DFT results

At the r2SCAN+U and HSE06 level, KMn(CO3)F in P-6c2 shows a static εr of 6.5.
At the DFT-r2SCAN level, Cu2ZnGeTeS3 in Cm shows a calculated minimum direct band gap with spin-orbit coupling of 0.43 eV.
According to DFT-HSE06, Co3B7O13Cl in R3c has an electronic part of the relative permittivity (εel) of 3.14, an index of refraction (n) of 1.77, a Δn of 0.036, a below-gap reflectance of 0.077 and an electronic part of the polarisability (αel) of 22.0 Å³ per formula unit.
According to r2SCAN+rVV10, Ca5Al2Sb6 in Pbam (at 600 K) has a median heat-carrier MFP of 11 nm, a v_median of heat-carrying phonons of 2.2 km s⁻¹ and a κ-weighted median phonon relaxation time of 5.2 ps.
According to DFT-r2SCAN, Ca2Nb2O7 in P-1 has a strongest IR peak position of 695 1/cm, a band strength A of the most intense IR absorption of 1575 km/mol, a total infrared absorption intensity of 9258 km/mol and a largest ωLO among the polar modes of 891 1/cm.
According to DFT-r2SCAN, marcasite-type OsSb2 has an average phonon frequency of the Os atoms of 145 1/cm and an average phonon frequency of the Sb atoms of 161 1/cm.
At the r2SCAN + SOC level, hole carriers in SbS in P-3m1 (remark: The undoped crystal's own electrons and holes change the coefficient by 10 μV/K or more up to 10²⁰ per cm³ at 300 K, up to 10²⁰ at 600 K and up to 10²⁰ at 900 K, and the second set's often at heavier doping and lower temperature too. Those values, of which some even have their sign reversed, hang on the gap, and on giving electrons and holes the same relaxation time. r2SCAN usually makes a gap too narrow. HSE06 gives these bands a gap of 0.05 eV) shows a Seebeck coefficient at 600 K and a carrier concentration of 1e+18 cm⁻³ of -30 μV K⁻¹, a Seebeck coefficient at 600 K and a carrier concentration of 1e+19 cm⁻³ of -27 μV K⁻¹, a Seebeck coefficient at 600 K and a carrier concentration of 1e+20 cm⁻³ of 10 μV K⁻¹ and a Seebeck coefficient at 600 K and a carrier concentration of 1e+21 cm⁻³ of 36 μV K⁻¹.
At the DFT-r2SCAN level, Sr4GaSi3 in Pmm2 shows a relative increase in electrical resistivity with temperature at 300 K of 0.36 % per K, a 77 K resistivity of 7.0 μΩ cm, a 8 nm wire resistivity at 300 K along the best of three axes of 45 μΩ cm, a current-weighted average electron MFP ⟨ℓ⟩ at 300 K of 13 nm, a Drude lifetime τD at T = 300 K of 23 fs and a κe (Wiedemann–Franz, 300 K) of 17 W/mK.
At the DFT-HSE06 level, the Pd 3d5/2 core level of LaPdIn2 in Cmcm shows an electron binding energy with the Fermi level taken as zero of 334.24 eV.
According to DFT-r2SCAN, D0a MoNi3 (at 300 K) (remark: metallic, and in good metals electrons carry most of the heat; the lattice part leaves out scattering by electrons, so may be too high) has a κe (Wiedemann–Franz, 300 K) of 34 W/mK, a κph ∥ a of 18 W/mK, a lattice contribution to the b-axis thermal conductivity of 19 W/mK and a lattice thermal conductivity along [001] of 16 W/mK.
According to r2SCAN+rVV10, Ag2CdSnSe3S in Cm (remark: without LO-TO splitting) has a maximum zone-center phonon frequency (no LO-TO splitting) of 321 1/cm.
According to DFT-r2SCAN, Sm2Ta2O7Cl2 in C2/m has an average on-site harmonic force constant for samarium of 193 N/m, an average on-site harmonic force constant for tantalum of 520 N/m, an average on-site harmonic force constant for oxygen of 220 N/m and an average on-site harmonic force constant for chlorine of 84 N/m.